DFT results

At the DFT-PBEsol level, the (100) facet of ordered Mg₀.₅Zn₀.₅O (Pmmn) (6.0 Å film) shows an ionization potential of 4.91 eV.
At the hybrid DFT (HSE06) level, the (010) facet of indium aluminum antimonide (In₂AlSb₃) (Imm2) (20.3 Å film) shows an electron affinity of 3.70 eV.
At the r2SCAN+D3(BJ) level, a freestanding sheet of H₃CdSI₃ (P1) (1 layer) shows a hole mass (harmonic mean over directions) of 1.180 m_e.
At the DFT-PBEsol level, Mn substituting for Sb in chalcostibite CuSbS2 (Pnma) (1 in 8) shows a net spin moment of the cell of 4 μB and a largest spin moment on one atom of 3.587 μB.
At the mBEEF level, palladium tin arsenide (Pd₅SnAs₂) (Immm) (remark: doubtful: it includes the strain energy of another functional's geometry) shows a formation energy of -0.49 eV per atom.
At the PET-OMat-S (machine-learned potential) level, Cr2CoNi5 (I4/mmm) shows a volume of 11.0 Å³ per atom.
According to hybrid DFT (HSE06), a slab cut parallel to the (101̄0) plane of lithium lanthanum silver phosphide (LiLaAg₂P₂) (about 15 Å thick (on the ordered crystal's own axes), with Cu for the outermost Ag) has an electron affinity of 2.98 eV.
At the OFR2 level, intermetallic LaYGa₂Al₂ (P3̄m1) (remark: doubtful: it includes the strain energy of another functional's geometry) shows a formation energy of -0.65 eV per atom.
According to DFT-PBEsol, the (101) surface of Ta4MnSi (P4/mcc) (3.9 Å film) has a work function of 4.35 eV.
According to HSE03, the (112̄0) facet of ordered In₀.₅Ga₁.₅NAs (P3m1) (3.6 Å film) has a calculated band gap of 2.42 eV.
At the PET-OMat-S (machine-learned potential) level, ordered In₀.₂₅Ga₀.₇₅P₀.₂₅As₀.₇₅ (P1) shows a formation energy of -0.30 eV per atom.
According to DFT (r2SCAN), a neutral Tl vacancy (site 2 of 2) in rubidium thallium bromide (RbTlBr₃) (R3̄) (40-atom cell, from the pure elements) has a formation energy of 2.15 eV.
At the HSE12s level, the (110) surface of Sc5Co4Sn (P4/mmm) (8.7 Å film) (remark: doubtful) shows a net magnetic moment of 0.21 μB per atom.
At the OFR2 level, Hf4C3 (R-3m) shows a calculated band gap of 0.00 eV.
At the HISS level, calcium copper oxide (CaCuO₂) (Cmmm) shows a density of states within about 0.4 eV of the Fermi level of 0.151 states/eV per atom.
According to r2SCAN+SOC, a neutral Pt-on-Pd antisite (site 2 of 5) in intermetallic PtPd₁₂Bi₃ (P4/mmm) (32-atom cell) has a density of states within about 0.4 eV of the Fermi level of 0.688 states/eV per atom.
According to DFT-PBEsol, In substituting for Si in orthorhombic beryllium silicon nitride (1 in 8) (remark: doubtful: the cell isn't fully relaxed) has a substitution energy of 6.51 eV.
According to MS-B86bl, a neutral Ta-on-As antisite (next to 1 As, 1 Mo, 2 Ta and 1 W) in TaW2MoAs6 (Cm) (30-atom cell, from the pure elements) (remark: doubtful: it includes the strain energy of another functional's geometry) has a formation energy of 2.04 eV.
According to DSH, Bi substituting for Be in zinc-blende beryllium sulphide (1 in 16) (remark: doubtful) has a net spin moment of the cell of 0.250 μB and a largest spin moment on one atom of 0.074 μB.
At the DFT-PBEsol level, the (100) facet of intermetallic Ti₃Sn (I4/mmm) (4.0 Å film) shows a surface energy of 1.76 J/m².
According to PET-OMat-S (machine-learned potential), Al substituting for Si in YCuSi (P63/mmc) (1 in 8) has a substitution energy of 1.02 eV.
At the rigid-ion Morse (force field) level, aluminum zirconium oxide (Al₄Zr₃O₁₂) (R3̄) shows an elastic constant C44 of 138.2 GPa, a highest zone-centre vibration of the computed cell of 899.0 cm⁻¹, a Poisson's ratio (Hill average) of 0.296, a longitudinal speed of sound in a polycrystal of 9.338 km/s, a transverse speed of sound in a polycrystal of 5.029 km/s and an elastic Debye temperature of 765.0 K.
At the MACE-MPA-0 (machine-learned potential) level, intermetallic CoAg₂Ni₆Cu₆ (Fmm2) shows a bulk modulus of 147 GPa.
According to hybrid DFT (HSE06), a freestanding sheet of ordered GeSe₀.₅Te₀.₅ (Pmc2₁) (1 layer) has an ionization potential of 4.53 eV.
At the PET-OMat-S (machine-learned potential) level, lanthanum yttrium silicide (LaY₃Si₄) (Cm) shows a shear modulus (Hill average) of 55.53 GPa, a Young's modulus (Hill average) of 135.1 GPa, a Poisson's ratio (Hill average) of 0.217, a longitudinal speed of sound in a polycrystal of 5.694 km/s, a transverse speed of sound in a polycrystal of 3.425 km/s and an elastic Debye temperature of 398.2 K.
At the HSE03 level, Fe substituting for Ir (site 2 of 2) in intermetallic RuIr₃ (I4/mmm) (1 in 24) (remark: doubtful) shows a net spin moment of the cell of 3.425 μB.
At the DFT (r2SCAN) level, the neutral H interstitial in intermetallic HfPdCu (P4/nmm) (24-atom cell) shows a largest shift of a host atom of 0.055 Å.
At the DFT (r2SCAN) level, a slab cut parallel to the (101) plane of intermetallic SrNi₂Ga₂ (about 12 Å thick (on the ordered crystal's own axes)) shows a density of states within about 0.2 eV of the Fermi level of 0.533 states/eV per atom.
At the DFT-PBEsol level, the (001) facet of gold tin phosphide (AuSn₅P₄) (I4/mmm) (13.8 Å film) shows a surface energy of 0.47 J/m².
At the DFT (LDA) level, the (112̄0) facet of titanium molybdenum gallium carbide (TiMo₃Ga₂C₂) (P3m1) (7.6 Å film) (remark: doubtful: it includes the strain energy of another functional's geometry) shows a surface energy of 2.82 J/m².
At the DFT (r2SCAN) level, the (110) facet of intermetallic Ag₇Cu (P4/mmm) (6.1 Å film) shows a work function of 4.19 eV.
According to GW (G0W0 from r2SCAN), the (001) facet of ullmannite-type IrSbSe (P2₁3) (12.4 Å film) has a calculated smallest direct gap of 1.097 eV.